Relaxed structures from a DFT study of a Ge vacancy near the interface of SiO2 on Si0.75Ge0.25(110) strained to Si

They can include metastable forms and reference structures, such as a clean host or a free molecule. Learned potentials proposed many of the starting structures, and made any amorphous part.

A periodic cell (Ge23H6O73Si128, charge -3, net moment 1 μB), relaxed in r2SCAN:
230
Lattice="10.8886 0 0 0 11.5491 0 -0.1192 0.8476 31.2664" pbc="T T T"
Si 1.486 0.332 0.627
Si 1.499 4.101 0.551
Si 7.969 6.084 0.619
Si 7.92 2.169 0.657
Si 2.852 6.042 0.703
Si 1.458 7.908 0.671
Si 2.719 9.891 0.731
Si 2.89 2.211 0.783
Si 6.673 4.148 0.844
Si 8.064 9.949 0.819
Si 6.618 0.226 0.876
Si 6.715 8.042 0.852
Si -0.004 0.332 2.504
Si 9.481 2.229 2.457
Si 0.009 4.145 2.454
Si 9.481 6.05 2.468
Ge 0.004 7.977 2.586
Si 9.526 9.954 2.632
Si 4.013 6.077 2.733
Si 3.977 9.929 2.72
Si 5.337 0.274 2.804
Si 4.032 2.211 2.796
Ge 5.395 4.153 2.823
Ge 5.391 8.02 2.806
Si 1.226 0.315 4.538
Si 8.152 2.238 4.462
Si 1.271 4.213 4.492
Si 8.191 6.094 4.511
Si 6.778 0.335 4.633
Si 2.654 6.095 4.626
Si 1.283 7.986 4.633
Ge 8.18 9.949 4.629
Ge 2.599 2.247 4.655
Si 6.853 4.18 4.674
Si 6.815 7.993 4.694
Ge 2.629 9.944 4.665
Si 10.847 0.313 6.511
Ge 9.46 2.242 6.473
Ge -0.025 4.226 6.51
Si 4.074 6.124 6.519
Si 9.477 6.163 6.492
Si 5.452 0.322 6.582
Ge 4.076 2.284 6.602
Si 5.461 4.228 6.569
Si 10.862 8.041 6.584
Si 5.431 8.051 6.6
Si 4.071 9.971 6.598
Si 9.511 9.957 6.613
Si 8.091 2.289 8.438
Si 6.776 0.349 8.514
Ge 1.344 0.36 8.468
Si 2.71 2.308 8.549
Si 1.34 4.195 8.486
Si 6.757 4.205 8.505
Ge 2.734 6.133 8.507
Ge 8.101 6.168 8.46
Si 1.34 8.08 8.517
Si 2.73 9.966 8.545
Si 8.153 9.995 8.544
Si 6.724 8.134 8.569
Si 9.459 2.294 10.327
Si 10.839 0.405 10.409
Si -0.008 4.18 10.41
Ge 9.543 6.159 10.428
Ge 5.406 0.356 10.488
Si 4.033 2.304 10.478
Ge 5.458 4.214 10.517
Si 4.12 6.204 10.46
Si 0.015 8.122 10.476
Si 5.397 8.147 10.54
Si 9.521 10.013 10.474
Si 3.932 10.021 10.58
Si 8.223 2.219 12.325
Si 1.391 4.288 12.312
Si 6.795 0.355 12.44
Si 2.691 2.331 12.389
Ge 8.132 6.125 12.421
Ge 2.718 6.243 12.372
Si 1.082 0.628 12.456
Si 6.839 4.124 12.484
Si 6.761 8.093 12.476
Si 1.273 8.17 12.478
Ge 8.212 9.993 12.5
Si 2.519 10.159 12.548
Ge 10.171 1.973 13.739
Si 0.074 4.19 14.227
Si 4.072 2.205 14.305
Ge 4.163 6.077 14.338
Si 9.527 6.091 14.346
Si 5.506 4.061 14.43
Si 5.4 8.093 14.413
Si 10.807 8.077 14.424
Si 3.999 10.013 14.417
Si 5.46 11.872 14.384
Si 9.44 10.012 14.591
Ge 9.741 0.769 15.762
Si 1.512 4.106 16.089
Si 6.983 3.68 16.223
Ge 8.008 5.873 16.188
Si 6.935 11.954 16.231
Si 2.771 2.144 16.256
Si 2.763 6.04 16.258
Si 7.924 9.818 16.344
Si 6.65 7.897 16.409
Ge 1.33 7.974 16.371
Si 2.644 9.984 16.38
Si 1.258 11.891 16.419
Si 9.793 2.206 17.958
Si 0.214 4.134 17.973
Si 9.53 5.874 17.993
Si 5.561 4.022 18.104
Si 5.523 11.789 18.125
Si 4.153 2.158 18.176
Si 4.093 5.888 18.177
Si 10.655 7.937 18.23
Si 9.406 9.955 18.171
Si 5.227 7.901 18.333
Si 4.004 9.997 18.338
Si 0.055 11.768 18.419
O 8.567 2.652 19.008
H 3.248 2.167 19.371
O 1.047 4.245 19.424
O 8.682 5.401 19.351
O 6.427 4.049 19.55
O 6.444 11.663 19.513
O 3.204 5.772 19.577
O 8.573 10.039 19.618
Si 8.022 3.98 19.773
O 6.074 7.675 19.773
O 3.156 10.3 19.765
O 0.771 11.471 19.883
Si 1.928 5.21 20.368
Si 7.434 10.812 20.441
Si 0.337 7.836 20.49
Si 1.825 10.535 20.659
O 1.052 6.44 20.945
O 1.22 9.088 21.058
H 9.936 7.9 21.212
O 8.43 3.838 21.34
Si 6.1 8.168 21.29
O 6.659 9.685 21.329
O 8.08 11.857 21.511
O 2.421 4.377 21.667
O 4.63 8.2 22.004
O 2.022 11.274 22.096
O 6.962 7.159 22.256
O 4.912 3.884 22.52
O 3.082 2 22.624
Si 3.321 3.597 22.712
Si 8.754 4.465 22.776
O 9.164 6.042 22.856
Si 7.684 0.757 23
O 6.539 1.89 23.03
Si 2.085 0.881 23.211
O 9.98 3.655 23.443
Si 8.115 7.158 23.4
Si 6.065 3.342 23.529
O 7.368 4.291 23.626
Si 4.483 8.292 23.607
O 8.465 8.748 23.628
O 0.681 1.575 23.651
O 8.993 1.24 23.795
O 7.066 11.057 23.789
O 3.292 9.281 24.026
H 0.478 9.484 24.131
Si 10.199 2.23 24.176
O 4.111 6.824 24.21
O 2.936 3.995 24.252
O 5.876 8.816 24.262
Si 7.288 9.599 24.393
O 2.664 11.743 24.568
O 5.372 3.286 25.008
O 7.85 6.717 24.965
O 0.846 9.811 24.955
Si 2.417 10.205 25.021
Si 3.911 3.764 25.532
Si 3.593 6.658 25.739
O 10.126 2.479 25.788
O 1.995 6.923 25.834
O 7.652 9.819 25.959
O 10.266 7.092 26.103
Si 8.796 6.407 26.246
O 9.054 4.814 26.334
O 3.989 5.193 26.299
H 6.709 12.159 26.401
O 3.308 2.638 26.506
O 4.356 7.791 26.592
O 2.873 9.992 26.562
Si 0.784 7.02 26.899
Si 9.466 3.383 26.961
Si 6.812 10.809 26.952
O 5.351 10.19 27.155
Si 4.088 9.223 27.297
O 8.135 2.748 27.644
O 8.092 6.995 27.579
O 1.39 1.289 27.774
Si 2.668 2.26 27.931
O 0.865 5.737 27.86
O 0.986 8.276 27.881
O 10.489 3.55 28.208
O 7.499 10.863 28.412
O 9.882 12.016 28.54
O 2.189 3.623 28.67
O 9.682 9.418 28.729
O 3.746 1.47 28.846
Si 0.803 4.448 28.807
O 7.386 4.929 28.902
O 3.865 8.863 28.857
Si 7.453 3.331 29
Si 7.419 6.53 28.973
Si 0.558 12.11 28.953
O 5.925 2.829 29.073
O 5.91 7.122 29.076
Si 0.361 9.165 29.059
O 1.123 10.597 29.103
Si 8.939 10.811 29.098
Si 4.795 2.061 29.929
Si 4.773 7.971 29.87
O 8.303 2.906 30.32
O 8.312 6.977 30.261
O 0.684 1.324 30.373
O 0.571 4.859 30.351
O 0.49 8.511 30.525
O 3.785 6.975 30.674
O 8.84 10.931 30.696
O 5.51 0.906 30.797
O 3.981 3.059 30.903
O 5.529 9 30.852
H 3.544 10.756 30.855
H 5.589 5.03 30.984

A periodic cell (Ge23H6O73Si128, charge -2), relaxed in r2SCAN:
230
Lattice="10.8886 0 0 0 11.5491 0 -0.1192 0.8476 31.2664" pbc="T T T"
Si 1.508 4.115 0.54
Si 1.496 0.344 0.617
Si 7.936 2.185 0.647
Si 7.983 6.103 0.609
Si 2.864 6.057 0.693
Si 1.468 7.922 0.66
Si 2.731 9.905 0.719
Si 2.902 2.227 0.778
Si 6.689 4.165 0.835
Si 6.725 8.058 0.843
Si 8.075 9.967 0.809
Si 6.63 0.243 0.876
Si 0.006 0.344 2.502
Si 9.496 2.244 2.458
Si 0.02 4.163 2.453
Si 9.493 6.067 2.462
Ge 0.017 7.993 2.578
Si 9.538 9.967 2.626
Si 4.024 6.09 2.727
Si 3.987 9.942 2.713
Si 5.343 0.289 2.801
Si 4.042 2.227 2.796
Ge 5.406 4.169 2.812
Ge 5.402 8.034 2.797
Si 1.233 0.326 4.543
Si 8.156 2.249 4.464
Si 1.273 4.22 4.499
Si 8.199 6.101 4.503
Si 6.781 0.342 4.636
Si 2.661 6.106 4.618
Si 1.287 7.999 4.629
Ge 8.188 9.957 4.621
Ge 2.607 2.259 4.656
Si 6.851 4.187 4.669
Si 6.819 8.002 4.687
Ge 2.638 9.954 4.657
Si 10.845 0.315 6.511
Ge 9.454 2.238 6.474
Ge 10.855 4.225 6.509
Si 4.068 6.119 6.523
Si 9.473 6.166 6.494
Si 5.448 0.321 6.579
Ge 4.07 2.278 6.604
Si 5.455 4.223 6.565
Si 5.429 8.046 6.594
Si 10.861 8.044 6.581
Si 4.067 9.965 6.595
Si 9.508 9.957 6.612
Si 8.083 2.282 8.435
Ge 1.339 0.347 8.469
Si 6.769 0.339 8.516
Si 2.701 2.299 8.548
Si 1.331 4.188 8.491
Si 6.749 4.199 8.508
Ge 2.728 6.125 8.511
Ge 8.094 6.164 8.463
Si 1.332 8.068 8.521
Si 2.724 9.955 8.544
Si 8.145 9.986 8.542
Si 6.71 8.123 8.575
Si 9.449 2.281 10.33
Si 10.827 0.389 10.407
Si -0.02 4.171 10.412
Ge 9.527 6.147 10.434
Ge 5.396 0.344 10.489
Si 4.023 2.291 10.479
Ge 5.449 4.201 10.519
Si 4.109 6.19 10.465
Si 0.003 8.108 10.478
Si 5.381 8.136 10.548
Si 9.504 9.997 10.476
Si 3.914 10.015 10.587
Si 8.217 2.203 12.331
Si 1.382 4.271 12.313
Si 6.787 0.339 12.442
Si 2.68 2.316 12.389
Ge 8.117 6.111 12.426
Ge 2.708 6.228 12.375
Si 1.063 0.617 12.463
Si 6.83 4.106 12.488
Si 6.749 8.08 12.482
Si 1.261 8.153 12.483
Ge 8.201 9.976 12.505
Si 2.496 10.149 12.562
Ge 10.153 1.952 13.759
Si 0.065 4.171 14.228
Si 4.057 2.188 14.308
Ge 4.15 6.063 14.342
Si 9.517 6.072 14.346
Si 5.49 4.045 14.43
Si 5.387 8.078 14.417
Si 10.795 8.06 14.429
Si 3.985 10.001 14.427
Si 5.449 11.858 14.382
Si 9.441 10.004 14.588
Ge 9.696 0.775 15.791
Si 1.502 4.092 16.093
Si 6.965 3.666 16.224
Ge 8.003 5.852 16.189
Si 6.931 11.929 16.225
Si 2.756 2.127 16.26
Si 2.751 6.027 16.26
Si 7.924 9.794 16.339
Si 6.642 7.877 16.408
Ge 1.318 7.961 16.375
Si 2.627 9.974 16.386
Si 1.235 11.879 16.416
Si 9.791 2.195 17.977
Si 0.209 4.125 17.982
Si 9.522 5.863 17.998
Si 5.549 4.009 18.11
Si 5.521 11.782 18.125
Si 4.143 2.144 18.178
Si 4.084 5.879 18.18
Si 10.648 7.925 18.237
Si 9.399 9.941 18.173
Si 5.22 7.891 18.336
Si 4 9.989 18.336
Si 0.05 11.752 18.425
O 8.555 2.646 19.007
O 8.665 5.394 19.348
H 3.239 2.144 19.372
O 1.046 4.233 19.426
O 6.442 11.66 19.508
O 6.416 4.036 19.552
O 3.195 5.766 19.575
O 8.562 10.03 19.614
Si 8.012 3.972 19.779
O 6.066 7.671 19.773
O 3.165 10.303 19.763
O 0.771 11.453 19.881
Si 1.924 5.2 20.374
Si 7.43 10.809 20.443
Si 0.339 7.829 20.498
Si 1.832 10.528 20.662
O 1.042 6.427 20.946
O 1.238 9.074 21.051
H 9.939 7.909 21.218
O 8.428 3.835 21.341
Si 6.094 8.166 21.292
O 6.651 9.684 21.326
O 8.081 11.855 21.505
O 2.423 4.369 21.668
O 4.624 8.199 22.003
O 2.025 11.272 22.094
O 6.959 7.158 22.253
O 4.917 3.886 22.52
O 3.091 1.996 22.623
Si 3.327 3.593 22.715
Si 8.757 4.467 22.776
O 9.165 6.045 22.848
Si 7.688 0.76 22.995
O 6.546 1.894 23.023
Si 2.091 0.88 23.21
O 9.986 3.658 23.439
Si 8.116 7.161 23.396
Si 6.071 3.345 23.528
O 0.688 1.577 23.645
O 7.373 4.295 23.628
Si 4.481 8.294 23.607
O 8.463 8.752 23.622
O 9 1.242 23.787
O 7.069 11.062 23.785
O 3.284 9.276 24.028
Si 10.205 2.232 24.169
O 4.119 6.825 24.213
H 0.462 9.491 24.154
O 2.942 3.992 24.254
O 5.873 8.823 24.259
Si 7.288 9.603 24.388
O 2.665 11.741 24.567
O 5.381 3.286 25.008
O 7.857 6.722 24.962
O 0.843 9.813 24.974
Si 2.415 10.205 25.024
Si 3.922 3.768 25.531
Si 3.604 6.661 25.742
O 10.132 2.482 25.783
O 2.006 6.927 25.84
O 7.652 9.823 25.955
O 10.276 7.103 26.099
Si 8.806 6.416 26.239
O 9.065 4.823 26.334
O 3.998 5.195 26.301
H 6.708 12.167 26.392
O 3.321 2.644 26.512
O 4.366 7.793 26.598
O 2.878 9.995 26.564
Si 0.791 7.03 26.897
Si 6.815 10.817 26.944
Si 9.476 3.389 26.952
O 5.356 10.196 27.164
Si 4.095 9.227 27.294
O 8.143 2.758 27.64
O 8.104 7.005 27.575
O 1.401 1.298 27.777
Si 2.678 2.272 27.932
O 0.866 5.751 27.867
O 0.993 8.286 27.883
O 10.497 3.554 28.204
O 7.505 10.88 28.406
O 9.89 12.03 28.538
O 2.196 3.632 28.677
O 9.687 9.431 28.729
Si 0.807 4.456 28.802
O 3.751 1.485 28.859
O 7.406 4.943 28.915
O 3.87 8.87 28.858
Si 7.467 3.344 28.994
Si 7.436 6.543 28.967
Si 0.565 12.121 28.951
O 5.936 2.849 29.076
O 5.927 7.133 29.082
Si 0.365 9.177 29.054
O 1.127 10.609 29.113
Si 8.944 10.826 29.088
Si 4.807 2.08 29.928
Si 4.785 7.984 29.863
O 8.313 2.912 30.318
O 8.328 6.995 30.259
O 0.688 1.338 30.374
O 0.573 4.863 30.352
O 0.493 8.524 30.525
O 3.803 6.986 30.677
O 8.846 10.949 30.69
O 5.524 0.929 30.803
H 3.559 10.768 30.847
O 3.999 3.079 30.91
O 5.537 9.016 30.85
H 5.603 5.046 30.979

A periodic cell (Ge23H6O73Si128, charge -2), relaxed in r2SCAN:
230
Lattice="10.8886 0 0 0 11.5491 0 -0.1192 0.8476 31.2664" pbc="T T T"
Si 1.499 4.091 0.545
Si 1.486 0.321 0.624
Si 7.926 2.163 0.639
Si 7.958 6.073 0.611
Si 2.855 6.039 0.666
Si 1.451 7.897 0.655
Si 2.716 9.877 0.719
Si 2.895 2.199 0.784
Si 6.667 4.133 0.835
Si 6.705 8.032 0.835
Si 8.075 9.93 0.801
Si 6.632 0.209 0.86
Si -0.01 0.29 2.508
Si 9.478 2.191 2.47
Si 0.009 4.107 2.459
Si 9.473 6.007 2.462
Ge -0.001 7.932 2.573
Si 9.525 9.908 2.625
Si 4.008 6.033 2.711
Si 3.974 9.89 2.708
Si 5.335 0.235 2.783
Si 4.026 2.168 2.803
Ge 5.388 4.109 2.814
Ge 5.384 7.978 2.79
Si 8.143 2.172 4.494
Si 1.253 4.137 4.511
Si 8.178 6.018 4.507
Si 1.213 0.249 4.557
Si 6.762 0.267 4.625
Si 2.646 6.02 4.613
Si 1.273 7.917 4.624
Ge 2.622 9.877 4.649
Ge 8.162 9.878 4.611
Ge 2.591 2.179 4.666
Si 6.83 4.105 4.673
Si 6.797 7.919 4.683
Si 10.82 0.214 6.528
Ge 9.432 2.141 6.528
Ge 10.842 4.12 6.53
Si 4.045 6.005 6.531
Si 9.455 6.05 6.496
Si 5.432 0.227 6.568
Ge 4.043 2.176 6.623
Si 5.444 4.111 6.576
Si 5.404 7.934 6.59
Si 10.826 7.94 6.564
Si 4.051 9.865 6.584
Si 9.477 9.857 6.6
Ge 1.306 0.23 8.498
Si 6.748 0.231 8.506
Si 8.097 2.154 8.541
Si 1.273 4.061 8.543
Si 6.738 4.06 8.523
Ge 2.677 5.994 8.508
Ge 8.096 6.019 8.48
Si 1.293 7.94 8.497
Si 2.686 9.822 8.512
Si 8.105 9.856 8.524
Si 2.657 2.189 8.563
Si 6.705 7.96 8.559
Si 9.486 9.846 10.438
Ge 5.305 11.761 10.418
Si 3.918 2.169 10.529
Si 9.467 2.165 10.487
Si 0.012 4.038 10.545
Ge 5.37 4.061 10.483
Si 4.02 6.013 10.483
Ge 9.52 5.984 10.465
Si 5.374 7.921 10.516
Si -0.018 7.955 10.465
Si 3.962 9.801 10.488
Si 10.807 11.785 10.467
Si 6.699 11.755 12.329
Si 8.055 2.095 12.403
Si 6.741 4.027 12.435
Ge 2.598 5.928 12.403
Si 1.296 7.934 12.433
Ge 8.126 9.825 12.407
Si 2.61 9.886 12.428
Si 1.276 11.827 12.397
Si 2.555 2.267 12.461
Ge 8.13 5.953 12.48
Si 6.729 7.906 12.457
Si 1.044 4.094 12.686
Si 4.043 2.191 14.305
Si 4 9.912 14.342
Si 5.382 11.813 14.258
Si 5.473 4.069 14.402
Si 9.503 5.752 14.441
Ge 4.074 6.024 14.367
Si -0.049 7.717 14.366
Si 5.373 8.019 14.386
Si 9.515 9.648 14.368
Ge 10.797 11.671 14.375
Ge 8.912 1.691 14.634
Si 9.503 3.627 15.838
Si 7.036 0.455 15.923
Si 1.273 4.022 16.104
Si 7.005 4.141 16.216
Ge 8.002 6.296 16.227
Si 8.103 9.961 16.216
Si 2.75 2.202 16.255
Si 2.641 5.922 16.265
Ge 1.327 7.933 16.348
Si 2.701 9.913 16.317
Si 1.367 11.846 16.28
Si 6.606 8.192 16.392
Si 9.804 2.576 18.017
Si 9.539 6.009 18.043
Si 5.673 11.936 17.959
Si 4.235 2.241 18.095
Si 5.585 4.16 18.115
Si 4.087 5.993 18.122
Si 9.453 10.056 18.131
Si 0.361 4.332 18.205
Si 10.689 8.044 18.231
Si 4.091 10.138 18.23
Si -0.039 11.959 18.155
Si 5.227 8.037 18.32
O 8.526 2.82 19.058
H 3.449 2.168 19.367
O 8.649 5.556 19.379
O 6.546 11.754 19.359
O 6.391 4.196 19.585
O 3.336 5.918 19.601
O 8.617 10.134 19.572
O 3.239 10.646 19.585
O 0.852 11.823 19.557
O 1.088 4.551 19.68
O 6.066 7.736 19.745
Si 7.986 4.146 19.827
Si 1.865 10.904 20.42
Si 7.46 10.909 20.374
Si 2.076 5.518 20.505
Si 0.441 8.109 20.47
O 1.248 9.471 20.814
O 1.306 6.839 21.019
O 6.649 9.789 21.237
H 10.08 8.142 21.261
Si 6.11 8.259 21.258
O 8.388 3.995 21.388
O 8.052 11.97 21.451
O 2.561 4.729 21.825
O 2.047 11.635 21.854
O 4.645 8.279 21.977
O 6.993 7.278 22.235
O 3.135 2.24 22.616
O 5.008 4.074 22.623
Si 3.411 3.818 22.8
Si 8.793 4.591 22.816
O 9.196 6.171 22.863
Si 7.713 0.873 22.956
O 6.583 2.019 23.036
Si 2.14 1.073 23.115
O 10.045 3.781 23.425
Si 8.134 7.281 23.396
O 0.75 1.725 23.639
Si 6.14 3.456 23.605
Si 4.481 8.371 23.581
O 8.464 8.87 23.622
O 9.059 1.35 23.691
O 7.456 4.383 23.733
O 7.102 11.18 23.761
O 3.238 9.308 23.976
Si 10.243 2.339 24.135
O 4.157 6.897 24.206
O 5.858 8.956 24.223
O 3.01 4.127 24.351
Si 7.281 9.72 24.373
O 2.744 11.828 24.405
H 0.433 9.264 24.683
O 0.826 10.131 24.8
Si 2.427 10.328 24.933
O 7.884 6.836 24.965
O 5.444 3.357 25.083
Si 3.993 3.859 25.613
Si 3.649 6.736 25.741
O 10.12 2.55 25.752
O 2.037 6.956 25.846
O 7.629 9.919 25.945
O 10.31 7.155 26.109
Si 8.822 6.483 26.24
O 9.075 4.889 26.325
H 6.744 0.721 26.435
O 4.089 5.302 26.359
O 2.891 10.099 26.48
O 3.363 2.726 26.564
O 4.386 7.913 26.553
Si 9.47 3.445 26.933
Si 0.828 7.044 26.914
Si 6.814 10.906 26.957
O 5.338 10.325 27.164
Si 4.088 9.336 27.26
O 8.141 2.805 27.62
O 8.116 7.046 27.583
O 1.402 1.337 27.772
O 0.889 5.778 27.891
O 1.033 8.326 27.863
Si 2.683 2.303 27.955
O 10.497 3.591 28.182
O 7.511 10.9 28.415
O 9.893 12.048 28.541
O 2.191 3.651 28.714
O 9.708 9.448 28.694
Si 0.8 4.472 28.817
O 3.867 8.933 28.818
O 3.742 1.483 28.866
O 7.364 4.962 28.885
Si 0.57 12.144 28.944
Si 7.454 3.365 28.982
Si 7.412 6.563 28.955
O 5.906 7.164 29.045
Si 0.384 9.201 29.04
O 5.933 2.839 29.071
O 1.142 10.634 29.096
Si 8.957 10.832 29.085
Si 4.759 8.014 29.825
Si 4.811 2.064 29.931
O 8.306 2.934 30.304
O 8.299 6.986 30.258
O 0.688 1.343 30.376
O 0.543 4.861 30.364
O 0.497 8.528 30.5
O 3.762 7.011 30.621
O 8.863 10.915 30.689
O 5.532 0.898 30.78
O 5.519 9.011 30.841
H 3.54 10.739 30.843
O 4.005 3.048 30.928
H 5.581 5.024 30.976

A periodic cell (Ge23H6O73Si128, charge -2), relaxed in r2SCAN:
230
Lattice="10.8886 0 0 0 11.5491 0 -0.1192 0.8476 31.2664" pbc="T T T"
Si 1.479 0.334 0.638
Si 1.495 4.104 0.56
Si 7.957 6.093 0.622
Si 7.92 2.176 0.671
Si 2.85 6.049 0.697
Si 1.451 7.911 0.668
Si 2.713 9.895 0.737
Si 2.886 2.213 0.8
Si 6.668 4.152 0.85
Si 6.699 8.048 0.849
Si 8.061 9.951 0.816
Si 6.617 0.23 0.889
Si 10.873 0.322 2.526
Si 9.473 2.221 2.495
Si 0 4.139 2.475
Si 9.47 6.042 2.475
Ge -0.004 7.968 2.585
Si 9.517 9.943 2.638
Si 4.004 6.064 2.737
Si 3.967 9.924 2.731
Si 5.329 0.267 2.817
Si 4.023 2.201 2.817
Ge 5.387 4.143 2.829
Ge 5.378 8.011 2.806
Si 8.142 2.215 4.518
Si 1.249 4.182 4.526
Si 8.176 6.066 4.518
Si 1.203 0.295 4.578
Si 2.64 6.067 4.634
Si 1.268 7.966 4.638
Ge 8.16 9.925 4.63
Si 6.759 0.313 4.658
Ge 2.586 2.222 4.678
Si 6.831 4.149 4.687
Si 6.794 7.967 4.699
Ge 2.617 9.926 4.674
Ge 10.832 4.175 6.543
Si 4.045 6.065 6.546
Si 9.456 6.116 6.505
Si 5.433 0.286 6.608
Si 10.815 0.275 6.555
Ge 4.043 2.234 6.631
Ge 9.42 2.197 6.561
Si 5.441 4.169 6.585
Si 5.399 7.998 6.606
Si 10.828 8.007 6.581
Si 4.047 9.93 6.611
Si 9.472 9.917 6.622
Ge 1.294 0.307 8.531
Si 1.289 4.13 8.539
Si 6.731 4.126 8.531
Ge 2.675 6.078 8.519
Ge 8.079 6.091 8.472
Si 1.303 8.031 8.51
Si 8.103 9.928 8.548
Si 6.75 0.302 8.553
Si 8.095 2.221 8.581
Si 2.666 2.251 8.574
Si 6.693 8.038 8.578
Si 2.698 9.916 8.552
Ge 9.515 6.089 10.441
Ge 5.379 0.312 10.523
Si 10.798 0.331 10.507
Si 3.962 2.236 10.517
Si 10.826 4.095 10.476
Ge 5.375 4.161 10.495
Si 4.013 6.109 10.493
Si 5.358 8.03 10.54
Si -0.02 8.053 10.462
Si 3.97 9.932 10.541
Si 9.483 9.941 10.463
Si 9.403 2.224 10.573
Si 2.618 2.218 12.449
Si 6.783 4.091 12.414
Ge 2.599 6.061 12.425
Ge 8.114 6.076 12.429
Si 1.281 8.063 12.433
Ge 8.139 9.964 12.439
Si 1.191 0.354 12.49
Si 6.774 0.372 12.471
Si 1.201 4.091 12.467
Si 6.745 8.037 12.451
Si 2.61 9.986 12.486
Si 8.181 2.242 12.638
Si 4.067 2.179 14.308
Si 5.446 4.082 14.324
Ge 4.131 6.088 14.335
Si 9.553 6.136 14.336
Si -0.049 8.068 14.366
Si 5.422 8.07 14.392
Si 4.027 9.958 14.388
Si 9.464 9.958 14.441
Si 5.436 11.836 14.399
Ge 10.689 0.467 14.532
Si 10.773 4.13 14.451
Ge 9.128 2.457 15.3
Si 7.017 3.909 16.052
Si 1.526 4.162 16.136
Si 6.87 0.478 16.248
Ge 8.05 6.058 16.172
Si 2.791 2.193 16.259
Si 2.779 6.077 16.265
Ge 1.338 8.006 16.34
Si 8.002 9.989 16.279
Si 1.382 11.86 16.34
Si 6.691 8.051 16.388
Si 2.738 9.944 16.371
Si 9.804 2.373 17.834
Si 5.642 4.003 18.026
Si 0.273 4.245 18.037
Si 9.552 5.956 17.99
Si 4.182 5.9 18.114
Si 9.418 10.014 18.129
Si 5.504 11.768 18.143
Si 4.191 2.172 18.157
Si 10.667 8.01 18.185
Si -0.007 11.856 18.22
Si 5.284 7.937 18.334
Si 4.007 9.98 18.376
O 8.576 2.777 18.898
O 8.689 5.5 19.342
H 3.322 2.302 19.37
O 6.454 4.102 19.488
O 1.051 4.399 19.505
O 3.372 5.675 19.544
O 6.447 11.687 19.517
O 8.591 10.096 19.574
Si 8.048 4.063 19.74
O 3.071 10.264 19.74
O 0.816 11.666 19.656
O 6.126 7.673 19.763
Si 2.045 5.325 20.376
Si 0.347 7.922 20.434
Si 7.452 10.837 20.431
Si 1.726 10.677 20.552
O 1.314 6.68 20.864
O 0.972 9.317 20.997
H 9.951 7.763 21.143
O 8.45 3.888 21.302
Si 6.137 8.172 21.282
O 6.699 9.689 21.307
O 8.097 11.878 21.502
O 2.454 4.525 21.72
O 4.659 8.201 21.977
O 1.945 11.426 21.974
O 6.989 7.166 22.253
O 4.929 3.927 22.528
O 3.06 2.089 22.589
Si 3.334 3.673 22.729
Si 8.766 4.492 22.756
O 9.19 6.065 22.857
Si 7.691 0.778 22.992
O 6.551 1.916 23.013
Si 2.074 0.951 23.16
O 9.98 3.671 23.427
Si 8.137 7.178 23.404
Si 6.079 3.366 23.526
O 7.382 4.316 23.604
Si 4.491 8.301 23.58
O 8.473 8.772 23.623
O 0.687 1.619 23.672
O 8.999 1.256 23.792
O 7.066 11.077 23.772
O 3.288 9.29 23.969
H 0.46 9.581 24.089
Si 10.194 2.256 24.179
O 4.117 6.84 24.199
O 5.877 8.835 24.242
O 2.96 4.03 24.279
Si 7.289 9.619 24.381
O 2.692 11.756 24.468
O 0.857 9.848 24.921
O 5.397 3.301 25.01
O 7.869 6.74 24.967
Si 2.431 10.233 24.963
Si 3.944 3.789 25.548
Si 3.613 6.677 25.734
O 10.113 2.504 25.79
O 2.012 6.92 25.845
O 7.648 9.84 25.948
O 10.279 7.106 26.116
O 9.049 4.835 26.348
O 4.034 5.222 26.308
Si 8.805 6.429 26.253
H 6.728 12.188 26.397
O 3.335 2.666 26.527
O 2.893 10.029 26.506
O 4.37 7.826 26.571
Si 0.8 7.037 26.906
Si 6.819 10.835 26.944
Si 9.464 3.404 26.968
O 5.354 10.229 27.158
Si 4.092 9.257 27.27
O 8.094 7.015 27.586
O 8.138 2.766 27.663
O 1.398 1.317 27.786
Si 2.679 2.287 27.942
O 0.87 5.772 27.895
O 1.009 8.31 27.869
O 10.496 3.571 28.209
O 7.51 10.879 28.405
O 9.889 12.036 28.553
O 2.196 3.647 28.685
O 9.697 9.437 28.726
Si 0.805 4.467 28.817
O 3.863 8.887 28.833
O 3.746 1.49 28.866
O 7.391 4.947 28.924
Si 7.458 3.349 29.017
Si 7.416 6.549 28.974
Si 0.377 9.187 29.05
Si 0.565 12.132 28.96
O 5.93 2.849 29.101
O 5.905 7.136 29.077
O 1.135 10.62 29.112
Si 8.946 10.825 29.095
Si 4.797 2.076 29.946
Si 4.762 7.993 29.852
O 8.307 2.919 30.34
O 8.302 6.997 30.271
O 0.684 1.339 30.388
O 0.563 4.857 30.369
O 0.502 8.523 30.515
O 3.771 7 30.664
O 8.835 10.933 30.696
O 5.511 0.919 30.815
O 5.517 9.013 30.849
O 3.982 3.066 30.931
H 3.541 10.759 30.864
H 5.581 5.033 30.992
